DFT results

## non-crystalline InGaZnO4 formed by cooling at 3 kelvin per picosecond, Zn atom (neighbours O at 1.82, 1.91 and 1.98 Å; nearest metal Ga at 2.78 Å; 2.32 Å from the defect) at an O vacancy (charge +2; the missing O was bonded to 1 In, 1 Ga and 1 Zn; nearest metals Ga at 2.2 Å, In at 2.3 Å, Zn at 2.3 Å, Zn at 2.7 Å and Zn at 3.2 Å)
LAK ΔSCF on r2SCAN geometries results
remark: not checked against measurements; a learned potential made the glass; without the cell's charged background, about 0.2 eV higher per unit of positive charge
Zn 2p BE shift vs. mean Zn BE of the defect-free film: 0.74 eV